When Cu at the symmetric Σ11 (113)[1-10] tilt GB in face-centered cubic Ir (solute concentration per unit boundary area: 1.17 nm⁻²) is calculated with RPBE (remark: the same calculation in r2SCAN missed its lab check), the segregation energy from its most stable site in bulk Ir (negative if bound) (most stable site) is -0.21 eV.